Simulation summary

According to PBEsol, C3 Hf2 N1 Zr2 (space group R-3m, #166) (-2.4% equibiaxial strain in (0001)) has a cell parameter a of 3.186 angstrom, a lattice parameter c of 32.33 angstrom, a crystal density of 10.33 g/cm^3, a mean nearest-neighbour (NN) spacing of 2.267 angstrom, a shortest C nearest-neighbour distance of 2.257 angstrom and a distance from C to its farthest first-shell neighbor of 2.296 angstrom. At the PBE level, α-Si3N4 (P = 1.5 GPa) shows a cell parameter a of 7.816 angstrom, a lattice parameter c of 5.666 angstrom, a crystal density of 3.108 g/cm^3, a mean nearest-neighbour (NN) spacing of 1.742 angstrom, a shortest Si nearest-neighbour distance of 1.735 angstrom and a distance from Si to its farthest first-shell neighbor of 1.763 angstrom. Measurements on Si3N4 (α, P31c) at ambient pressure find a density of 3.2 g/cm³ (300 K). Measurements on Si3N4 (α, hexagonal, P31c) at ambient pressure find a = 7.8 Å. At the PBEsol level, F1 Na2 P1 (space group P3, #143) (-0.75% strain applied along the [0001] axis) shows a cell parameter a of 6.566 angstrom, a lattice parameter c of 5.978 angstrom, a crystal density of 2.142 g/cm^3, a mean nearest-neighbour (NN) spacing of 2.184 angstrom, a shortest P nearest-neighbour distance of 1.899 angstrom and a distance from P to its farthest first-shell neighbor of 2.077 angstrom. At the PBE level, Ge11 Si1 (space group P3m1, #156) (-1.5% strain applied along the [11-20] axis) shows a cell parameter a of 4.035 angstrom, a lattice parameter c of 20.03 angstrom, a crystal density of 4.909 g/cm^3, a mean nearest-neighbour (NN) spacing of 2.462 angstrom, a shortest Si nearest-neighbour distance of 2.440 angstrom and a distance from Si to its farthest first-shell neighbor of 2.460 angstrom. According to PBEsol, Er1 F2 H2 Li1 (space group R3m, #160) (P = 8 GPa) has a cell parameter a of 3.677 angstrom, a lattice parameter c of 15.51 angstrom, a crystal density of 5.874 g/cm^3, a mean nearest-neighbour (NN) spacing of 2.014 angstrom and a mean distance between the Er site and its first-shell neighbors of 2.043 angstrom. According to rev-vdW-DF2, Bi1 Ge2 Sb1 Se5 (space group R3m, #160) (-1% equibiaxial strain in (0001)) has a cell parameter a of 3.974 angstrom, a lattice parameter c of 51.29 angstrom, a crystal density of 6.185 g/cm^3, a mean nearest-neighbour (NN) spacing of 2.760 angstrom, a shortest Sb nearest-neighbour distance of 2.824 angstrom and a distance from Sb to its farthest first-shell neighbor of 2.958 angstrom. According to LDA, Co5 Ni1 Pd2 (space group P3m1, #156) (-1.5% equibiaxial strain in (0001)) has a cell parameter a of 2.496 angstrom, a lattice parameter c of 16.35 angstrom, a crystal density of 10.66 g/cm^3, a mean nearest-neighbour (NN) spacing of 2.417 angstrom, a shortest Co nearest-neighbour distance of 2.381 angstrom and a distance from Co to its farthest first-shell neighbor of 2.594 angstrom. According to PBEsol, Al1 Ga1 O3 (space group Cm, #8) (P = 1.5 GPa) has a cell parameter a of 11.99 angstrom, a unit-cell parameter b of 2.976 angstrom, a lattice parameter c of 5.726 angstrom, a crystal density of 4.844 g/cm^3, a mean nearest-neighbour (NN) spacing of 1.823 angstrom and a shortest Ga nearest-neighbour distance of 1.815 angstrom. At the PBEsol level, Al1 Au1 Ge2 O6 (space group Pmm2, #25) (P = 5 GPa) shows a cell parameter a of 3.268 angstrom, a unit-cell parameter b of 9.000 angstrom, a lattice parameter c of 3.605 angstrom, a crystal density of 7.285 g/cm^3, a mean nearest-neighbour (NN) spacing of 1.881 angstrom and an avg. NN distance at the Ge site (5 neighbors) of 1.881 angstrom. At the PBEsol level, Bi1 Ga1 In2 Sb2 (space group Imm2, #44) (-1.5% strain applied along the [001] axis) shows a cell parameter a of 4.597 angstrom, a unit-cell parameter b of 4.615 angstrom, a lattice parameter c of 18.96 angstrom, a crystal density of 6.207 g/cm^3, a mean nearest-neighbour (NN) spacing of 2.765 angstrom and a shortest Ga nearest-neighbour distance of 2.701 angstrom. At the PBE+D3(BJ) level, VPt3Se8 (space group P-3m1) shows a cell parameter a of 7.419 angstrom, a lattice parameter c of 5.028 angstrom, a crystal density of 8.786 g/cm^3, a mean nearest-neighbour (NN) spacing of 2.516 angstrom, a shortest Pt nearest-neighbour distance of 2.505 angstrom and a distance from Pt to its farthest first-shell neighbor of 2.533 angstrom. According to PBEsol, TaNb3O8 (space group P2/m) has a cell parameter a of 4.928 angstrom, a unit-cell parameter b of 2.880 angstrom, a lattice parameter c of 9.865 angstrom, a crystal density of 6.968 g/cm^3, a mean nearest-neighbour (NN) spacing of 1.998 angstrom and a β (conventional cell) of 90.05 degrees. According to LDA, MgZn2O3 (space group Cm) (Cm order with 44% unlike pairs) has a cell parameter a of 11.63 angstrom, a unit-cell parameter b of 3.218 angstrom, a lattice parameter c of 7.555 angstrom, a crystal density of 4.928 g/cm^3, a mean nearest-neighbour (NN) spacing of 1.944 angstrom and a β (conventional cell) of 104.4 degrees. According to PBE+U, F9 Fe1 K3 Mn2 (space group P6_3/mmc, #194) has a cell parameter a of 6.073 angstrom and a lattice parameter c of 14.81 angstrom. According to PBE, ordered Hf0.5Ti0.5VO4 (space group Cmm2, #35) (+2.4% strain applied along the [100] axis) has a cell parameter a of 6.682 angstrom, a unit-cell parameter b of 6.635 angstrom, a lattice parameter c of 5.968 angstrom, a crystal density of 5.726 g/cm^3, a mean nearest-neighbour (NN) spacing of 1.913 angstrom and a shortest V nearest-neighbour distance of 1.835 angstrom. At the PBEsol level, a 2D slab of Mo1 S3 Se3 W2 (uniaxial ΔL/L_0 = +2.4% along the in-plane direction orthogonal to a shortest lattice vector) shows a cell parameter a of 3.193 angstrom, a unit-cell parameter b of 17.03 angstrom, a mean nearest-neighbour (NN) spacing of 2.439 angstrom, a thickness between the outermost atoms of 3.394 angstrom, a shortest W nearest-neighbour distance of 2.397 angstrom and a distance from W to its farthest first-shell neighbor of 2.550 angstrom. According to PBEsol, Al2 Lu1 O6 Y1 (space group P4/mmm, #123) has a cell parameter a of 3.658 angstrom, a lattice parameter c of 7.315 angstrom, a crystal density of 7.022 g/cm^3, a mean nearest-neighbour (NN) spacing of 1.976 angstrom, a shortest O nearest-neighbour distance of 1.816 angstrom and a distance from O to its farthest first-shell neighbor of 1.841 angstrom. At the PBEsol level, Ba1 Li4 N2 (space group I4_1/amd, #141) shows a cell parameter a of 3.833 angstrom, a lattice parameter c of 28.03 angstrom, a crystal density of 3.114 g/cm^3, a mean nearest-neighbour (NN) spacing of 2.093 angstrom, a shortest Li nearest-neighbour distance of 1.921 angstrom and a distance from Li to its farthest first-shell neighbor of 2.253 angstrom. According to rev-vdW-DF2, VSnPtSe6 (space group P3m1) (+2% biaxial strain in the (0001) plane) has a cell parameter a of 3.795 angstrom, a lattice parameter c of 16.47 angstrom, a crystal density of 6.777 g/cm^3, a mean nearest-neighbour (NN) spacing of 2.613 angstrom, a shortest Pt nearest-neighbour distance of 2.539 angstrom and a distance from Pt to its farthest first-shell neighbor of 2.540 angstrom. At the PBE level, TiFeCoPt (space group P4mm) shows a cell parameter a of 3.135 angstrom, a lattice parameter c of 5.537 angstrom, a crystal density of 10.91 g/cm^3, a mean nearest-neighbour (NN) spacing of 2.523 angstrom, a shortest Ti nearest-neighbour distance of 2.525 angstrom and a distance from Ti to its farthest first-shell neighbor of 2.646 angstrom. At the r²SCAN level, Ru2 Ti1 W1 (space group P4/mmm, #123) shows a cell parameter a of 2.978 angstrom, a lattice parameter c of 6.584 angstrom, a crystal density of 12.34 g/cm^3, a mean nearest-neighbour (NN) spacing of 2.640 angstrom, a shortest Ru nearest-neighbour distance of 2.607 angstrom and a distance from Ru to its farthest first-shell neighbor of 3.074 angstrom. At the PBEsol level, ordered Ba0.5Sr0.5TiO3 (space group Cm, #8) (-2% equibiaxial strain in (001)) shows a cell parameter a of 5.467 angstrom, a unit-cell parameter b of 5.458 angstrom, a lattice parameter c of 8.095 angstrom, a crystal density of 5.729 g/cm^3, a mean nearest-neighbour (NN) spacing of 2.050 angstrom and a shortest Sr nearest-neighbour distance of 2.656 angstrom. According to PBEsol, Ga2 O6 Sc1 Y1 (space group R32, #155) (P = 4.5 GPa) has a cell parameter a of 5.323 angstrom, a lattice parameter c of 12.68 angstrom, a crystal density of 5.910 g/cm^3, a mean nearest-neighbour (NN) spacing of 1.975 angstrom and an avg. NN distance at the Ga site (6 neighbors) of 1.951 angstrom. According to PBE+U, Al2 Cd1 Fe2 O7 (space group C2/c, #15) has a cell parameter a of 13.03 angstrom, a unit-cell parameter b of 9.174 angstrom, a lattice parameter c of 5.597 angstrom and a β (conventional cell) of 104.6 degrees. According to PBEsol, As2 Ga1 In2 Sb1 (space group P3m1, #156) (-0.8% strain applied along the [0001] axis) has a cell parameter a of 4.318 angstrom, a lattice parameter c of 10.55 angstrom, a crystal density of 5.568 g/cm^3, a mean nearest-neighbour (NN) spacing of 2.610 angstrom, a shortest As nearest-neighbour distance of 2.583 angstrom and a distance from As to its farthest first-shell neighbor of 2.639 angstrom. According to r²SCAN, C1 Hf2 N3 Nb2 (space group Pm, #6) (-0.75% equibiaxial strain in (001)) has a cell parameter a of 5.468 angstrom, a unit-cell parameter b of 3.144 angstrom, a lattice parameter c of 5.575 angstrom, a crystal density of 10.99 g/cm^3, a mean nearest-neighbour (NN) spacing of 2.195 angstrom and a shortest N nearest-neighbour distance of 2.202 angstrom. At the PBE level, Au2 Ga2 Sr1 Zr1 (space group Imm2, #44) (P = 0.5 GPa) shows a cell parameter a of 4.233 angstrom, a unit-cell parameter b of 8.292 angstrom, a lattice parameter c of 7.424 angstrom, a crystal density of 9.076 g/cm^3, a mean nearest-neighbour (NN) spacing of 2.750 angstrom and an avg. NN distance at the Au site (2 neighbors) of 2.628 angstrom. According to PBE, Cs2 F6 Hg1 Mo1 (space group Fm-3m, #225) has a cell parameter a of 10.02 angstrom, a crystal density of 4.464 g/cm^3 and a mean nearest-neighbour (NN) spacing of 2.402 angstrom. At the PBE level, Dy1 Fe4 Si4 Y3 (space group P4mm, #99) shows a cell parameter a of 4.035 angstrom and a lattice parameter c of 13.03 angstrom. According to PBE, Ga1 N3 Sc1 Y1 (space group P3m1, #156) has a cell parameter a of 3.268 angstrom, a lattice parameter c of 7.778 angstrom, a crystal density of 5.670 g/cm^3 and a mean nearest-neighbour (NN) spacing of 2.265 angstrom. At the PBE level, ThCr2Si2-type PrCo2Si2 (+0.8% equibiaxial strain in (001)) shows a cell parameter a of 3.980 angstrom, a lattice parameter c of 9.701 angstrom, a crystal density of 6.806 g/cm^3, a mean nearest-neighbour (NN) spacing of 2.454 angstrom, a shortest Si nearest-neighbour distance of 2.294 angstrom and a distance from Si to its farthest first-shell neighbor of 2.294 angstrom. At the PBE level, ordered Si0.25Ge0.75O2 (space group C2, #5) (-1.6% equibiaxial strain in (010)) shows a cell parameter a of 7.070 angstrom, a unit-cell parameter b of 7.229 angstrom, a lattice parameter c of 7.075 angstrom, a crystal density of 3.435 g/cm^3, a mean nearest-neighbour (NN) spacing of 1.708 angstrom and a shortest Si nearest-neighbour distance of 1.633 angstrom.